First-principles data

amorphous 4:1:1 indium-gallium-zinc oxide, In atom (bonded to 6 O; 2.42 Å from the defect) at an O vacancy with one H 4.2 Å away (charge -1; as H on metal; the missing O was bonded to 1 In and 2 Ga; the metals nearest to the vacant site are Zn at 1.7 Å, In at 1.8 Å, In at 2.3 Å, In at 2.4 Å and Ga at 3.5 Å)
functional: LAK on r2SCAN geometries
remark: such values missed their lab check, which had only other elements; a learned potential made the glass; metals trap two of the electrons, and in HSE06 such forms are almost never as stable as charge +1
¹¹⁵In quadrupolar coupling constant C_Q: 120 MHz